DFT results

formula & functional & log10(RTN/µV) \\
\hline
threefold F in HfO2, 3.2 nm on 1.3 nm of SiO2 with a dipole of +0.2 V & HSE06 trap levels in a Markov noise model with charge-sheet steps & 2.28 \\